Computed values

added carbon atom in amorphous Ta36Si14N50, in one cell, at the most stable site, with nearby atoms Si 1.78, Si 1.81, Ta 2.12, Ta 2.12 Å away; r2SCAN (remark: a learned potential made the glass); frequency of the lowest of three localized C vibrations with the host held fixed 637 cm-1; second-highest of the three vibrational frequencies of C in the frozen host 778 cm-1; C vib. freq. (highest of 3, fixed host) 811 cm-1